Within DFT-r2SCAN, Pb3In3Au4 in P3m1 is found to have an atomic volume of 25.2 Å³/atom.
Within r²SCAN+rVV10, Al2GeSe in I-42d is found to have an atomic volume of 23.5 Å³/atom.
Rb2In2As2O in C2/m was studied in r²SCAN+rVV10, harmonic, where its lowest phonon frequency at cell-doubling wave vectors from r2SCAN (negative values denote imaginary modes) equals 28 cm⁻¹, its frequency of the top phonon branch at Γ at the r2SCAN level, ignoring LO-TO splitting equals 591 cm⁻¹, its r2SCAN frequency of the lowest optical mode at Γ (negative values denote imaginary frequencies) equals 64 cm⁻¹, its average phonon frequency ⟨ω⟩ calculated with r2SCAN equals 143 cm⁻¹, its r2SCAN zero-point vibrational energy equals 26.6 meV per atom and its ω_upper/ω_lower of the lowest phonon gap (r2SCAN+vdW, 1 for no gap) equals 2.53.
ZnBaCl4 in I41/a was studied in r²SCAN+rVV10, where its theoretical VBM–CBM gap equals 5.32 eV.
Sn2O3 in R-3 was studied in Boltzmann equation in r²SCAN+rVV10 (remark: relaxed again to a c axis 11% shorter than its try's), where its relative coherence contribution to the lattice thermal conductivity at 300 K (BTE, r2SCAN) equals 1.00 % and its average relative linewidth ⟨Γ/ω⟩ at 300 K from the r2SCAN phonon Boltzmann equation equals 1.10 %.
Within DFT-HSE06, GaAl3Sb4 in P-43m is found to have a theoretical VBM–CBM gap of 1.12 eV.
RhSbSe in P213 was studied in phonons at Γ and the response to a field (r²SCAN), where its static permittivity entered in the AMSET transport calculation equals 24.9 and its effective energy of the polar optical phonons equals 26 meV.
Within a thermal average over PBEsol's bands (fitted to HSE06's, with spin-orbit coupling), CdAs2 in I4122 (carriers: holes) is found to have a hole conductivity effective mass (HSE06 bands) of 0.601 m_0.
Al2CTe in I-42d was studied in DFT-r2SCAN, where its lattice contribution to the thermal conductivity along a at 300 K (Boltzmann transport, r2SCAN functional) equals 19.52 W m⁻¹ K⁻¹, its BTE-calculated b-direction phonon thermal conductivity κ_ph at 300 K in r2SCAN equals 19.52 W m⁻¹ K⁻¹, its lattice contribution to the c-axis thermal conductivity at 300 K from Boltzmann transport theory at the r2SCAN level equals 22.65 W m⁻¹ K⁻¹, its Λ_50 at 300 K (phonon BTE, r2SCAN) equals 188.0 nm, its average lattice thermal conductivity κ_L at 300 K without isotope scattering (Boltzmann transport equation, r2SCAN) equals 21.84 W m⁻¹ K⁻¹ and its relative weight of four-phonon processes in the scattering of heat-conducting phonons at 300 K (r2SCAN Boltzmann transport) equals 3.4 %.
Within DFT-r2SCAN, CaGeO3 in C2/c is found to have a r2SCAN Boltzmann-transport lattice thermal conductivity κ_l along the best-conducting direction at 300 K of 6.43 W m⁻¹ K⁻¹.
Hf3N in P6322 was studied in DFT-r2SCAN, where its atomic volume equals 17.4 Å³/atom.
Within perturbation theory (r²SCAN), Ga2Cu2TeS3 in C2 is found to have an optical dielectric constant (AMSET input) of 8.6.